With LAK with a full core hole on r2SCAN geometries, we obtain for an O atom (neighbours Ga at 1.85 Å (which has 4 O), Zn at 2.05 Å (5 O), In at 2.17 Å (5 O), In at 2.42 Å (5 O)) in InGaZnO4 with an amorphous structure (pristine, quenched model 6, 1 eV broadening, energies calibrated against the measured ZnO peak) (remark: not checked against measurements; a learned potential made the glass) an O K-edge absorption cross section at the 1st of 4 peaks of 0.86 Mb, a σ_abs at O K-edge peak 2 of 4 of 0.92 Mb, an O K-edge absorption cross section at the 3rd of 4 peaks of 0.52 Mb and an oxygen K-edge X-ray absorption cross section at peak 4 of 4 of 0.52 Mb.